- RbLaTiNbO6 (space group F-43m, #216): PBEsol DOS within ~0.2 eV of EF 0.215 states/eV per atom
- Al3NPAs (space group P3m1, #156): PBEsol V/N 17.6 A^3/atom
- TiWSi4 (space group F222): PET-MAD-S 1.6 (machine-learned potential) (remark: without LO-TO splitting) highest optical phonon frequency at Γ 438 cm⁻¹
- ordered Sn0.25Ge0.75 (space group Cm, #8), under +3% shear between [001] and [100]: PBE+SOC DOS within ~0.4 eV of EF 0.102 states/eV per atom